First-principles data

| crystal | space group | method | Sommerfeld coefficient γ in r2SCAN [mJ/(mol K²)] |
|---|---|---|---|
| MoH2 | Fm-3m | r²SCAN with the coupling to phonons | 5.36 |